{"compound": "Hg2CuTi-type Mn2CoGe", "method": "LDA (VWN)", "N(E) within ~0.4 eV of EF [states/eV per atom]": 0.839, "spin polarization around the Fermi energy [%]": 54.72, "highest spin magnetic moment among all atomic sites [Bohr magnetons]": 2.508}
{"compound": "LaNiO3", "space_group": "R-3c", "system": "Pd_Ni, 1 in 8", "method": "r2SCAN+rVV10", "N(E) within ~0.4 eV of EF [states/eV per atom]": 0.276}
{"compound": "TaFe4Al3", "space_group": "P4/mmm", "method": "BEEF-vdW", "N(E) within ~0.4 eV of EF [states/eV per atom]": 0.757, "spin polarization around the Fermi energy [%]": -45.90, "highest spin magnetic moment among all atomic sites [Bohr magnetons]": 0.984}
{"compound": "Ti3Co", "space_group": "Cmcm", "system": "neutral V_Ti (14-fold site), 24-atom cell", "method": "HSEsol", "N(E) within ~0.4 eV of EF [states/eV per atom]": 0.811}
{"compound": "BaZnIn", "space_group": "C2/m", "system": "neutral Zn interstitial, 24-atom cell", "method": "DFT-PBEsol", "N(E) within ~0.4 eV of EF [states/eV per atom]": 0.581}
{"compound": "Sr5Ga2Al3Sn", "space_group": "P-6m2", "method": "DFT-r2SCAN", "N(E) within ~0.4 eV of EF [states/eV per atom]": 0.328}
{"compound": "dimolybdenum nitride (Mo2N)", "space_group": "Pmmn", "system": "neutral V_Mo (14-fold site), 24-atom cell", "method": "DFT-r2SCAN", "N(E) within ~0.4 eV of EF [states/eV per atom]": 0.482}
{"compound": "Pt3Al", "space_group": "P4/mbm", "system": "Mg substituting for Al, 1 in 8", "method": "DFT-r2SCAN", "N(E) within ~0.4 eV of EF [states/eV per atom]": 0.537}
{"compound": "fluorite-type PtSn2", "method": "r2SCAN-L", "remark": "doubtful", "N(E) within ~0.4 eV of EF [states/eV per atom]": 0.426}
{"compound": "ZrPtIn", "space_group": "F-43m", "system": "neutral Pt_In, 24-atom cell", "method": "r2SCAN+SOC", "N(E) within ~0.4 eV of EF [states/eV per atom]": 1.051}
{"compound": "Sc3Ni2Ga", "space_group": "P4/mmm", "system": "Cu_Ni, 1 in 8", "method": "HISS", "N(E) within ~0.4 eV of EF [states/eV per atom]": 0.426}
{"compound": "NaCl-type cadmium(II) selenide", "system": "As_Cd, 1 in 16", "method": "DFT-HSE06", "N(E) within ~0.4 eV of EF [states/eV per atom]": 0.093}
{"compound": "Ta4ReMo2Ir", "space_group": "Pmmm", "method": "DFT-PBEsol", "N(E) within ~0.4 eV of EF [states/eV per atom]": 0.468, "Voigt–Reuss–Hill shear modulus [GPa]": 125.7, "Young's modulus E in the Hill approximation [GPa]": 327.1, "Γ-point frequency of the computational cell's topmost phonon branch [cm-1]": 240.4, "Poisson's ratio (Hill)": 0.302, "isotropic aggregate VP [km s⁻¹]": 5.146}
{"compound": "Cu7GaSi2", "space_group": "I4/mmm", "method": "vdW-DF2", "N(E) within ~0.4 eV of EF [states/eV per atom]": 0.306}
{"compound": "MnPdNi4", "space_group": "F-43m", "method": "DFT-PBEsol", "N(E) within ~0.4 eV of EF [states/eV per atom]": 1.486, "spin polarization around the Fermi energy [%]": -22.33, "highest spin magnetic moment among all atomic sites [Bohr magnetons]": 3.693}
{"compound": "BaSnRhGe2", "space_group": "Fmm2", "method": "DFT-HSE06", "N(E) within ~0.4 eV of EF [states/eV per atom]": 0.336}
{"compound": "IrPt7", "space_group": "Fm-3m", "system": "neutral V_Ir, 32-atom cell", "method": "DFT-r2SCAN", "N(E) within ~0.4 eV of EF [states/eV per atom]": 1.488}
{"compound": "Ni4AgAl5", "space_group": "P4/mmm", "system": "neutral V_Ag, 40-atom cell", "method": "HSE12s", "N(E) within ~0.4 eV of EF [states/eV per atom]": 0.256}
{"compound": "NbPdSi", "space_group": "Pnma", "system": "Au_Pd, 1 in 8", "method": "r2SCAN+SOC", "N(E) within ~0.4 eV of EF [states/eV per atom]": 0.516}
{"compound": "MgNi2In", "space_group": "P4/mmm", "method": "r2SCAN-L", "N(E) within ~0.4 eV of EF [states/eV per atom]": 0.557}
{"compound": "Ti4TaAl2C3", "space_group": "R3m", "system": "Cl_C (site 3 of 3), 1 in 12", "method": "r2SCAN+D3(BJ)-ATM+SOC", "N(E) within ~0.4 eV of EF [states/eV per atom]": 0.358}
{"compound": "Ta2Al", "space_group": "I41/amd", "system": "neutral N_i, 24-atom cell", "method": "DFT-PBEsol", "N(E) within ~0.4 eV of EF [states/eV per atom]": 0.526}
{"compound": "Y2FeIr4P3", "space_group": "P-4m2", "system": "Ni_Fe, 1 in 4", "method": "N12", "N(E) within ~0.4 eV of EF [states/eV per atom]": 0.428, "spin polarization around the Fermi energy [%]": 0.63, "net magnetic moment of the simulation cell (spin only) [Bohr magnetons]": 7.755, "highest spin magnetic moment among all atomic sites [Bohr magnetons]": 2.285}
{"compound": "ordered ScAs0.5Sb0.5", "space_group": "P63/mmc", "system": "Sn_Sb, 1 in 8", "method": "DFT-r2SCAN", "N(E) within ~0.4 eV of EF [states/eV per atom]": 0.255}